DFT results

Crystal  Space group  Case  Theory  Result
orthorhombic SrMnO₂I  Cmcm  temperature: 300, mass of: I, mass: 35.5  Boltzmann equation in r²SCAN+U, with I's mass set to 35.5  mean relative phonon linewidth at 300 K (BTE, r2SCAN+U, one element's mass changed) 1.78 %; coherence fraction κC/κL at 300 K (r2SCAN+U, BTE, one element's mass changed) 4.14 %; 4ph share of the total scattering rate of heat-carrying phonons at 300 K (r2SCAN+U phonon BTE, mass substitution on one element) 10.2 %; phonon mean free path at 50% cumulative lattice thermal conductivity at 300 K (BTE, r2SCAN+U, one element's mass changed) 13.0 nm
tetragonal ordered MgSn₀.₅Si₀.₅N₂  I-42m  -  r2SCAN meta-GGA  enthalpy of formation -0.86 eV per atom
MgAu2Ga2  P-3m1  -  r²SCAN+rVV10  density 10.09 g cm⁻³; atomisation energy per atom 3.42 eV per atom; electronic density of states at the Fermi level N(EF) 0.145 per eV per atom
C11b Zr₂Cu  -  -  anisotropic Eliashberg theory in r²SCAN  anisotropic Eliashberg Tc (r2SCAN, with any spin-orbit correction) 0.9 K